Simulation summary

We ran PBEsol+DMFT on Mn2Pd5Sb (No. 55) and found that its largest long-lived d-shell local moment in the paramagnetic state is 4.085 Bohr magnetons and its max. d-shell μ_inst is 4.155 Bohr magnetons.
We ran LDA on a neutral I vacancy (site 1 of 2) in a sheet of ZrI2 (36-atom cell) and found that its total spin magnetic moment of the cell is 1 Bohr magnetons and its maximum atom-resolved spin moment is 0.335 Bohr magnetons.
When a (100) film of Y8Ti (about 10 Å thick ({110} on the underlying cubic axes), with Sc for the outermost Y) is calculated with LDA, the mean density of states in a window of roughly ±0.2 eV centred on E_F is 1.984 states/eV per atom.
We ran PBEsol on Y4N2Te3(0 1 0) (No. 12) (8.1 Å thick) and found that its electron affinity (EA) is 3.12 eV.
We ran HSEsol on the Si(Al) defect in TiMo5Al2 (No. 115) (on 1 of 8 sublattice sites) and found that its mean density of states in a window of roughly ±0.4 eV centred on E_F is 0.394 states/eV per atom.
When the neutral V(Ge) defect in ordered Mg2Si0.25Ge0.75 (No. 221) (24 atoms per supercell, pure elements as reference) is calculated with HSE06 (remark: doubtful: it includes the strain energy of another functional's geometry), the ΔE_f is 2.65 eV.
We ran HSE12s on a sheet of NiTa2S6 (C2/m) (2 layers) (remark: doubtful) and found that its calculated VBM–CBM gap is 0.39 eV.
We ran LDA on the (100) surface of RhNi (I41/amd) (3.6 Å film) (remark: doubtful: it includes the strain energy of another functional's geometry) and found that its surface energy per unit area is 2.88 J/m2.
We ran HSE06 on a neutral Ca vacancy in CaMg6La (P-6m2) (48-atom cell, from the pure elements) (remark: doubtful: it includes the strain energy of another functional's geometry) and found that its ΔE_f is 1.26 eV.
When VMo3Ru12 (No. 44) is calculated with PET-OMAD-S (machine-learned potential), the Hill-averaged shear modulus G_H is 136.6 GPa, the VRH-averaged elastic modulus E is 354.5 GPa, the highest Γ-point phonon frequency of the simulation cell is 255.0 cm^-1, the mixing energy relative to VRu3 and MoRu3 in the P63/mmc structure is 1.671 meV atom⁻¹, the ν_H is 0.298 and the polycrystalline longitudinal sound velocity is 6.335 km s⁻¹.
We ran GW (G0W0@r2SCAN) on the S(O) defect (site 2 of 4) in CaSbO4 (No. 2) (on 1 of 16 sublattice sites) and found that its calculated largest E_g near the Fermi energy is 4.803 eV and its calculated ε(lowest unoccupied) − ε(highest occupied) is 4.803 eV.
When the neutral V(Al) defect (10-fold site) in Ca3Ag4Al7 (No. 2) (28 atoms per supercell, pure elements as reference) is calculated with r2SCAN+rVV10 (remark: doubtful: it includes the strain energy of another functional's geometry), the ΔE_f is 1.42 eV.
When Pt substituting for Au in Zr4AuSnC2 (P-6m2) (1 in 4) is calculated with r2SCAN, the mean density of states in a window of roughly ±0.4 eV centred on E_F is 0.496 states/eV per atom.
We ran PBEsol on a neutral P vacancy (site 4 of 4) in In5Ga2P4As3 (Cm) (42-atom cell) and found that its calculated ε(lowest unoccupied) − ε(highest occupied) is 0.000 eV.
When the neutral Zn(Co) defect (site 2 of 3) in Y4Co3Zn (No. 25) (32-atom supercell) is calculated with r2SCAN, the mean density of states in a window of roughly ±0.4 eV centred on E_F is 0.806 states/eV per atom, the degree of spin polarisation around E_F is -28.19 %, the total spin magnetic moment of the cell is 5.568 Bohr magnetons and the maximum atom-resolved spin moment is 1.537 Bohr magnetons.
When RhPtPdSn (Pmmm) is calculated with HISS, the mean density of states in a window of roughly ±0.4 eV centred on E_F is 0.584 states/eV per atom.
We ran HSE06 on Mn3Ge (No. 223) and found that its magnetization M is 3.08 Bohr magnetons per atom. Measurements on Mn3Ge (D0_22, I4/mmm) find a saturation moment per atom of 0.23 μB (298 K, composition Mn3.4Ge).
When Co2ZrSi2 (No. 139) is calculated with r2SCAN+SOC, the mean density of states in a window of roughly ±0.4 eV centred on E_F is 0.491 states/eV per atom.
When BaSrIn (No. 216) is calculated with r2SCAN, the mean atomic volume is 47.4 A^3/atom.
We ran r2SCAN on Co substituting for Hg in zinc-blende HgSe (F-43m) (12.5% Co) and found that its total spin magnetic moment of the cell is 2.969 Bohr magnetons and its maximum atom-resolved spin moment is 2.457 Bohr magnetons.
When TiNbRu3Al (No. 38) is calculated with r2SCAN, the ΔH_f is -0.73 eV/atom.
When the neutral V(O) defect (next to 2 Mn and 1 Pd) in MnPdO4 (No. 12) (36-atom supercell) is calculated with rVV10 (remark: not the ground state), the total spin magnetic moment of the cell is 18 Bohr magnetons and the maximum atom-resolved spin moment is 2.586 Bohr magnetons.
We ran r2SCAN on In3AlAsSb3 (Cm) and found that its calculated VBM–CBM gap is 0.00 eV.
When PdCuAu3 (No. 8) is calculated with PET-OMAD-S (machine-learned potential), the mean atomic volume is 15.4 A^3/atom.
We ran PBEsol on a (001) film of MnAl2Ge (about 8 Å thick (on the ordered crystal's own axes)) and found that its magnetization M is 0.06 Bohr magnetons per atom.
When Ti3Mo2(0001) (No. 166) (13.7 Å thick) is calculated with r2SCAN+SOC, the surface energy per unit area is 2.45 J/m2.
We ran LC-ωPBE on RbKMg2Bi2 (P4mm) and found that its calculated largest E_g near the Fermi energy is 4.697 eV and its calculated ε(lowest unoccupied) − ε(highest occupied) is 4.697 eV.
We ran DSH on the Nb(Ge) defect in chalcopyrite MgGeP2 (on 1 of 8 sublattice sites) (remark: doubtful) and found that its calculated largest E_g near the Fermi energy is 1.282 eV. As measured, undoped MgGeP2 (sphalerite, F-43m) has a band gap of 2.0 eV.
We ran r2SCAN+rVV10 on a neutral Pd vacancy (site 3 of 5) in ZrPd14Au (P4/mmm) (32-atom cell) and found that its mean density of states in a window of roughly ±0.4 eV centred on E_F is 1.153 states/eV per atom.
We ran r2SCAN+SOC on the neutral V(Ba) defect (3-fold site) in Ba5As2 (No. 2) (supercell of 28 atoms, under arsenic-rich conditions) (remark: doubtful: it includes the strain energy of another functional's geometry) and found that its ΔE_f is -0.29 eV.
We ran r2SCAN on Co substituting for Ge (8-fold site) in Ca5Ge3O (Fmmm) (1 in 12) and found that its lattice constant a is 10.90 Å, its b lattice parameter is 10.90 Å, its c-axis length is 14.79 Å, its mean dopant-site bond length (CN = 8) is 3.320 Å and its ΔV/V (per-atom volumes) is -0.397 %.
When Ti3PdAl2 (No. 65) is calculated with HSE06, the mean density of states in a window of roughly ±0.2 eV centred on E_F is 0.679 states/eV per atom.